DFT results

A surface O atom (bonded to H and 3 Zn; 0.1 Å above the adsorbate-free surface's top heavy atom) beside intact adsorbed iPrOH on hydroxylated wz-ZnO(0001) (5.6 μ-OH nm⁻²) (adsorption density 0.92 nm⁻²) was studied in r2SCAN ΔSCF on r2SCAN+rVV10 geometries (remark: the slab has an unscreened polarization field; at best metastable, as a reacted form is lower; a bond of the surface opens), where its final-state (screening) contribution to the O 1s binding energy shift from the substrate line equals 1.04 eV.